Calculated properties

1. Ni (space group Fm-3m), free-standing 1.21 nm thick (100) film, 7 atomic layers, 300 K, current along [001]: r2SCAN on rescaled PBEsol geometries (remark: not checked against measurements) ballistic conductance per unit width G/W 25.0 G₀/nm, ballistic conductance per unit area 1.59 ×10¹⁵ S/m², ratio of ballistic conductance per cross-sectional area to that of the bulk 0.946, σ/σ_bulk (same constant τ) 0.898, G↑/(G↑ + G↓) in the ballistic limit (↑ = majority spin) 33 %
2. hexagonal NbSi2 (space group P6222), freestanding 1.76 nm (0001) film, 8-layer slab at 300 K, current in the [11-20] direction: PBEsol on rescaled r2SCAN geometries (remark: not checked against measurements) ballistic conductance per width G/W at -0.2 eV relative to the Fermi level 9.21 G₀/nm, ballistic conductance per width G/W at -0.1 eV relative to the Fermi level 9.24 G₀/nm, ballistic conductance per width G/W at +0.1 eV relative to the Fermi level 9.92 G₀/nm, ballistic conductance per width G/W at +0.2 eV relative to the Fermi level 9.34 G₀/nm
3. tetragonal Pt2Si (space group I4/mmm), freestanding 0.66 nm (101) film, atomic layers: 6, termination: Pt on Si (both faces), unrelaxed first interlayer spacing: 0.82 Å, temperature: 300 K, current direction: [1-1-1]: PBEsol + non-self-consistent spin-orbit coupling on rescaled r2SCAN geometries (remark: not checked against measurements) ballistic conductance per width G/W at -0.2 eV relative to the Fermi level 3.91 G₀/nm, ballistic conductance per width G/W at -0.1 eV relative to the Fermi level 3.99 G₀/nm, ballistic conductance per width G/W at +0.1 eV relative to the Fermi level 4.12 G₀/nm, ballistic conductance per width G/W at +0.2 eV relative to the Fermi level 4.27 G₀/nm
4. hexagonal Al3Ir (space group P63/mmc), freestanding 0.39 nm (0001) film, 3 atomic planes, both surfaces ending in Al 1.32 Å above the adjacent Al/Ir plane as cut, [11-20] transport direction, at 300 K: PBEsol on rescaled r2SCAN geometries (remark: not checked against measurements; very sensitive to the Fermi level; run without spin, though it may be magnetic) ballistic conductance per width G/W at -0.2 eV relative to the Fermi level 2.39 G₀/nm, ballistic conductance per width G/W at -0.1 eV relative to the Fermi level 2.46 G₀/nm, ballistic conductance per width G/W at +0.1 eV relative to the Fermi level 5.71 G₀/nm, ballistic conductance per width G/W at +0.2 eV relative to the Fermi level 4.53 G₀/nm
5. Ru2Al3 (space group I4/mmm), free-standing 0.65 nm thick (110) film, 3 atomic layers, 300 K, current along [1-1-1]: r²SCAN (remark: not checked against measurements) ballistic conductance per width G/W at -0.2 eV relative to the Fermi level 3.62 G₀/nm, ballistic conductance per width G/W at -0.1 eV relative to the Fermi level 4.30 G₀/nm, ballistic conductance per width G/W at +0.1 eV relative to the Fermi level 4.30 G₀/nm, ballistic conductance per width G/W at +0.2 eV relative to the Fermi level 4.10 G₀/nm
6. cubic HfN (space group Fm-3m), freestanding 1.35 nm (100) film, 6-layer slab at 300 K, current in the [001] direction: RPBE on rescaled r2SCAN geometries (remark: not checked against measurements) ballistic conductance per width G/W at -0.2 eV relative to the Fermi level 14.7 G₀/nm, ballistic conductance per width G/W at -0.1 eV relative to the Fermi level 14.6 G₀/nm, ballistic conductance per width G/W at +0.1 eV relative to the Fermi level 14.5 G₀/nm, ballistic conductance per width G/W at +0.2 eV relative to the Fermi level 14.7 G₀/nm
7. Rh (space group Fm-3m), free-standing 2.96 nm thick (110) film, 22 atomic layers, 300 K, current along [001]: PBEsol + non-self-consistent spin-orbit coupling on rescaled r2SCAN geometries (remark: not checked against measurements; functionals differ widely on its moments) ballistic conductance per width G/W at -0.2 eV relative to the Fermi level 46.0 G₀/nm, ballistic conductance per width G/W at -0.1 eV relative to the Fermi level 48.5 G₀/nm, ballistic conductance per width G/W at +0.1 eV relative to the Fermi level 54.2 G₀/nm, ballistic conductance per width G/W at +0.2 eV relative to the Fermi level 58.6 G₀/nm
8. trigonal Cu2Al3 (space group P-3m1), freestanding 2 nm (0001) film, atomic layers: 20, termination: Al on Cu (both faces), unrelaxed first interlayer spacing: 0.95 Å, temperature: 300 K, current direction: [11-20]: RPBE on rescaled r2SCAN geometries (remark: not checked against measurements; run without spin, though it may be magnetic) ballistic conductance per unit width G/W 16.4 G₀/nm, ballistic conductance per unit area 0.623 ×10¹⁵ S/m², ratio of ballistic conductance per cross-sectional area to that of the bulk 1.02, σ/σ_bulk (same constant τ) 0.871
9. cubic CoSi (space group P213), freestanding 1.75 nm (100) film, 32-atomic-layer slab, both sides Co/Si-terminated and cleaved 0.87 Å above the next Co/Si plane, top side covered by an ordered O overlayer (5.2 atoms nm⁻²), at 300 K, current parallel to the more conductive in-plane <100> axis: PBEsol on rescaled r2SCAN geometries (remark: not checked against measurements) ballistic conductance per width G/W at -0.2 eV relative to the Fermi level 4.68 G₀/nm, ballistic conductance per width G/W at -0.1 eV relative to the Fermi level 3.85 G₀/nm, ballistic conductance per width G/W at +0.1 eV relative to the Fermi level 4.29 G₀/nm, ballistic conductance per width G/W at +0.2 eV relative to the Fermi level 4.11 G₀/nm
10. cubic Au (space group Fm-3m), freestanding 1.19 nm (111) film, slab of 5 atomic layers, ordered F adlayer (6.8 atoms/nm²) on the top surface, 300 K, transport along [10-1]: PBEsol + non-self-consistent spin-orbit coupling on rescaled r2SCAN geometries (remark: not checked against measurements) ballistic conductance per width G/W at -0.2 eV relative to the Fermi level 9.74 G₀/nm, ballistic conductance per width G/W at -0.1 eV relative to the Fermi level 9.42 G₀/nm, ballistic conductance per width G/W at +0.1 eV relative to the Fermi level 9.82 G₀/nm, ballistic conductance per width G/W at +0.2 eV relative to the Fermi level 10.0 G₀/nm
11. cubic ScAl (space group Pm-3m), freestanding 2.87 nm (100) film, thickness 17 atomic layers, two Al-terminated surfaces, T = 300 K, I ∥ [011]: RPBE on rescaled r2SCAN geometries (remark: not checked against measurements) ballistic conductance per width G/W at -0.2 eV relative to the Fermi level 16.4 G₀/nm, ballistic conductance per width G/W at -0.1 eV relative to the Fermi level 15.8 G₀/nm, ballistic conductance per width G/W at +0.1 eV relative to the Fermi level 14.3 G₀/nm, ballistic conductance per width G/W at +0.2 eV relative to the Fermi level 14.9 G₀/nm
12. tetragonal Os2Al3 (space group I4/mmm), freestanding 0.44 nm (110) film, 2-layer slab at 300 K, current in the [1-1-1] direction: RPBE on rescaled r2SCAN geometries (remark: not checked against measurements) ballistic conductance per unit width G/W 2.32 G₀/nm, ballistic conductance per unit area 0.404 ×10¹⁵ S/m², ratio of ballistic conductance per cross-sectional area to that of the bulk 1.35, σ/σ_bulk (same constant τ) 1.01
13. orthorhombic HfSi2 (space group Cmcm), freestanding 1.7 nm (010) film, atomic layers: 11, termination: Si on Hf (both faces), unrelaxed first interlayer spacing: 2.10 Å, temperature: 300 K, current direction: [001]: r²SCAN (remark: not checked against measurements) ballistic conductance per width G/W at -0.2 eV relative to the Fermi level 13.2 G₀/nm, ballistic conductance per width G/W at -0.1 eV relative to the Fermi level 13.0 G₀/nm, ballistic conductance per width G/W at +0.1 eV relative to the Fermi level 11.2 G₀/nm, ballistic conductance per width G/W at +0.2 eV relative to the Fermi level 11.1 G₀/nm
14. Ir (space group Fm-3m), free-standing 3.95 nm thick (110) film, 29 atomic layers, 300 K, current along [001]: PBEsol on rescaled r2SCAN geometries (remark: not checked against measurements; a lower magnetic state may have been missed) ballistic conductance per width G/W at -0.2 eV relative to the Fermi level 62.7 G₀/nm, ballistic conductance per width G/W at -0.1 eV relative to the Fermi level 66.4 G₀/nm, ballistic conductance per width G/W at +0.1 eV relative to the Fermi level 70.3 G₀/nm, ballistic conductance per width G/W at +0.2 eV relative to the Fermi level 72.4 G₀/nm
15. orthorhombic TiSi2 (space group Fddd), freestanding 0.87 nm (111) film, a<b<c axis convention, 14 atomic layers, both sides ending in Si with the cut 0.28 Å above the next Si layer, ordered layer of adsorbed F (4.4 atoms/nm²) on the top surface, evaluated at 300 K for current along [10-1]: r²SCAN (remark: not checked against measurements) ballistic conductance per unit width G/W 3.94 G₀/nm, ballistic conductance per unit area 0.351 ×10¹⁵ S/m², ratio of ballistic conductance per cross-sectional area to that of the bulk 0.603, σ/σ_bulk (same constant τ) 0.371
16. Pt (space group Fm-3m), free-standing 1.13 nm thick (111) film, 5 atomic layers, with 7.5 O atoms/nm² adsorbed in an ordered layer on the top face, 300 K, current along [10-1]: r2SCAN on rescaled PBEsol geometries (remark: not checked against measurements) ballistic conductance per unit width G/W 15.7 G₀/nm, ballistic conductance per unit area 1.07 ×10¹⁵ S/m², ratio of ballistic conductance per cross-sectional area to that of the bulk 0.527, σ/σ_bulk (same constant τ) 0.300, G_bal/G_bal,clean along the same crystal direction 0.579